Computed values

crystal; symmetry; case; theory; result; experiment
ZrO2 (zirconium oxide); C2/m, No. 12; (0 0 1) surface plane, 13.0 Å thick film; rigid-ion Morse (force field); surface energy 2.7 J m⁻²; ZrO2 (amorphous): mean surface energy = 0.7 J/m² (surface enthalpy, derived from experimental data)
Fe3CoPt2Ni6; Pm, No. 6; -; EAM (force field); "G_VRH 56.82 GPa; Hill Young's modulus EH 154.3 GPa; largest normal-mode wavenumber at the simulation cell's Brillouin-zone center 299.6 cm^-1; mixing enthalpy with respect to Pm FePtNi2 and Pm FeCoNi2 1.534 meV per atom; Poisson's ratio (Voigt–Reuss–Hill average) 0.358; speed of sound (longitudinal, polycrystalline) 4.673 km s⁻¹"; -
PtNiF2; R-3m, No. 166; (11-20) surface plane, 8.4 Å thick film; r2SCAN; "nearest-neighbor distance averaged over all atoms 2.057 Å; z_max − z_min of the slab's atomic positions 7.819 Å; minimum atomic pair distance r_min 1.850 Å"; -
montroydite (mercury oxide); Pnma, No. 62; cobalt replacing mercury (CoHg), 1 out of 16; PBEsol+SOC; "total magnetization of the cell 2.995 μ_B; maximum atom-resolved spin moment 2.463 μ_B; maximum absolute local orbital moment 0.227 μ_B"; -